Computed values

Calculations on FrCuNpTe3 (Cmcm) with r2SCAN+rVV10 yield a sizes of spin moments (with spin-orbit coupling, Np) of 3.26 μB.